Crystal & Symmetry & System & Method & Remark & Seebeck coefficient at 600 K and a carrier concentration of 1e+18 cm⁻³ [μV/K] & Seebeck coefficient at 600 K and a carrier concentration of 1e+19 cm⁻³ [μV/K] & Seebeck coefficient at 600 K and a carrier concentration of 1e+20 cm⁻³ [μV/K] & Seebeck coefficient at 600 K and a carrier concentration of 1e+21 cm⁻³ [μV/K] \\
\hline
FeTiTe & F-43m & holes & r²SCAN + spin-orbit coupling & The undoped crystal's own electrons and holes change the coefficient by 10 μV/K or more up to 10¹⁸ per cm³ at 900 K, and the second set's often at heavier doping and lower temperature too. Those values hang on the gap, and on giving electrons and holes the same relaxation time. r2SCAN usually makes a gap too narrow & 792 & 594 & 396 & 208 \\